IrPt2 (P-3m1); DFT (PBEsol); bulk modulus 320 GPa